Simulation summary

compound & symmetry & theory & theoretical band gap Eg [eV] \\
\hline
Ba2TeSe & R3m & r2SCAN+rVV10 & 2.2 \\